First-principles data

intermetallic Nb2CuRh [C2/m, monoclinic] by optB88-vdW (remark: doubtful: it includes the strain energy of another functional's geometry) -> mixing energy relative to NbRh and NbCu in the P2/m structure -23.19 meV/atom